DFT results

Task: estimate the r²SCAN + harmonic transition-state theory result for a regular Si-N bond near the interface of nitrided SiO2 on Si(001) (1.5 Å into the amorphous SiO2 from interface 1, total charge 0, reaction: Si-N + HF → Si-F + H-N) (remark: one path at one site in one model; may include a change elsewhere in the stack; only H's modes are counted, with one too many at the saddle; no tunnelling; not checked against measurements).
Answer: KIE (kH/kD) of the forward reaction at 125 °C 0.9, KIE (kH/kD) of the forward reaction at 400 °C 1.0, kH/kD for the reverse reaction at 125 °C 1.2 and kH/kD for the reverse reaction at 400 °C 1.2

Task: estimate the r²SCAN + harmonic transition-state theory result for a near-interface Si dangling bond with three N back-bonds at Si3N4 on both polar faces of GaN (1.0 Å into the amorphous Si3N4 from interface 2, the N face, (000-1), of GaN against Si3N4, total charge 0, reaction: Si• + HF → Si-F + H) (remark: one path at one site in one model; the released atom ends up bonded, not free; only H's modes are counted; no tunnelling; not checked against measurements).
Answer: KIE (kH/kD) of the forward reaction at 125 °C 1.1 and KIE (kH/kD) of the forward reaction at 400 °C 1.1

Q: What does r²SCAN + harmonic transition-state theory give for regular Si-Si bond near the Si4O5N2/Si(001) interface (1.0 Å into the Si from interface 1, total charge 0, reaction: Si-Si + H2 → Si-H + H-Si) (remark: one path at one site in one model; only H's modes are counted; no tunnelling; not checked against measurements)?
A: The KIE (kH/kD) of the forward reaction at 125 °C is 2.3, the KIE (kH/kD) of the forward reaction at 400 °C is 2.2, the kH/kD for the reverse reaction at 125 °C is 2.5 and the kH/kD for the reverse reaction at 400 °C is 1.9.

Task: estimate the r²SCAN + harmonic transition-state theory result for intact Al–O bond near the amorphous Al2O3/amorphous In3GaZn2O8 interface (0.0 Å into the amorphous Al2O3 from interface 1, total charge 0, reaction: among the atoms of Al-O + HF, a step that breaks Zn-O, Zn-O, O-H, O-Al and Al-O and forms Ga-O, Zn-O, Zn-O, Zn-O, O-H and Al-O) (remark: one path at one site in one model; a more direct path may be much lower; may include a change elsewhere in the stack; only H's modes are counted; no tunnelling; not checked against measurements).
Answer: KIE (kH/kD) of the forward reaction at 125 °C 3.2, KIE (kH/kD) of the forward reaction at 400 °C 2.1, kH/kD for the reverse reaction at 125 °C 3.3 and kH/kD for the reverse reaction at 400 °C 2.2

Task: estimate the r²SCAN + harmonic transition-state theory result for near-interface O vacancy in Al2O3/GaN(0001) (2.7 Å into the amorphous Al2O3 from interface 1, the Ga face, (0001), of GaN against Al2O3, total charge 0, reaction: the O vacancy + H2 → 2 H on its cations) (remark: one path at one site in one model; the reactants have a lower arrangement; only H's modes are counted, with one too many at the saddle; no tunnelling; not checked against measurements).
Answer: KIE (kH/kD) of the forward reaction at 125 °C 1.7 and KIE (kH/kD) of the forward reaction at 400 °C 1.4

Q: What does r²SCAN + harmonic transition-state theory give for a trivalent carbon defect bonded to three silicon atoms near the interface of SiO2 on the polar faces of 4H-SiC (0.8 Å into the 4H-SiC from interface 2, the C face, (000-1), of 4H-SiC against SiO2, total charge 0, reaction: C• + H2O → C-OH + H) (remark: one path at one site in one model; only H's modes are counted; no tunnelling; not checked against measurements)?
A: The KIE (kH/kD) of the forward reaction at 125 °C is 7.8, the KIE (kH/kD) of the forward reaction at 400 °C is 3.3, the kH/kD for the reverse reaction at 125 °C is 1.2 and the kH/kD for the reverse reaction at 400 °C is 1.3.

Q: What does r²SCAN + harmonic transition-state theory give for an O monovacancy near the interface of Al2O3-capped, Ga-terminated GaAs(001) (1.1 Å into the amorphous Al2O3 from interface 1, the upper cation-terminated (001) face of GaAs against Al2O3, total charge +1, reaction: H in the O vacancy → the vacancy + H on a nearby anion) (remark: one path at one site in one model; only H's modes are counted; no tunnelling; not checked against measurements)?
A: The KIE (kH/kD) of the forward reaction at 125 °C is 1.9, the KIE (kH/kD) of the forward reaction at 400 °C is 1.6, the kH/kD for the reverse reaction at 125 °C is 5.2 and the kH/kD for the reverse reaction at 400 °C is 2.8.

Q: What does r²SCAN + harmonic transition-state theory give for an N dangling bond bonded to two Si, close to the interface of Si3N4 on polar Al0.25Ga0.75N faces (5.2 Å into the amorphous Si3N4 from interface 1, the metal face, (0001), of Al0.25Ga0.75N against Si3N4, total charge 0, reaction: N• + H2 → N-H + H) (remark: one path at one site in one model; only H's modes are counted; no tunnelling; not checked against measurements)?
A: The KIE (kH/kD) of the forward reaction at 125 °C is 3.4, the KIE (kH/kD) of the forward reaction at 400 °C is 2.4, the kH/kD for the reverse reaction at 125 °C is 2.5 and the kH/kD for the reverse reaction at 400 °C is 1.9.

Q: What does r²SCAN + harmonic transition-state theory give for Si_2O≡Si dangling bond near the Si(001)/HfO2 interface (0.4 Å into the Si from interface 1, the upper (001) face of Si against HfO2, total charge 0, reaction: Si-H → bare Si + H on a nearby anion) (remark: one path at one site in one model; only H's modes are counted; no tunnelling; the same calculation in HSE06 missed its lab check)?
A: The KIE (kH/kD) of the forward reaction at 125 °C is 2.3 and the KIE (kH/kD) of the forward reaction at 400 °C is 1.8.

Task: estimate the r²SCAN+rVV10 + harmonic transition-state theory result for a vacant O site near the amorphous HfO2/monolayer WSe2 interface (2.0 Å into the amorphous HfO2 from interface 1, total charge +1, reaction: H in the O vacancy → the vacancy + H on a nearby anion) (remark: one path at one site in one model; only H's modes are counted; no tunnelling; not checked against measurements).
Answer: KIE (kH/kD) of the forward reaction at 125 °C 1.5, KIE (kH/kD) of the forward reaction at 400 °C 1.4, kH/kD for the reverse reaction at 125 °C 4.8 and kH/kD for the reverse reaction at 400 °C 2.7

Task: estimate the r²SCAN + harmonic transition-state theory result for an O vacancy close to the interface of a HfO2/SiO2 gate stack on Si0.75Ge0.25(001) biaxially strained to match Si (0.3 Å into the Si0.75Ge0.25 from interface 1, the upper (001) face of Si0.75Ge0.25 against SiO2, total charge +1, reaction: Si-H-Si → Si-Si + H on a nearby anion) (remark: one path at one site in one model; only H's modes are counted; no tunnelling; not checked against measurements).
Answer: KIE (kH/kD) of the forward reaction at 125 °C 1.5 and KIE (kH/kD) of the forward reaction at 400 °C 1.4

Task: estimate the r²SCAN + harmonic transition-state theory result for oxygen vacancy near the a-HfO2/a-In2O3 interface (1.3 Å into the amorphous In2O3 from interface 1, total charge +2, reaction: H in the O vacancy + H on a nearby anion → the vacancy + H2) (remark: one path at one site in one model; the reactants have a lower arrangement; only H's modes are counted; no tunnelling; not checked against measurements).
Answer: KIE (kH/kD) of the forward reaction at 125 °C 3.5 and KIE (kH/kD) of the forward reaction at 400 °C 2.3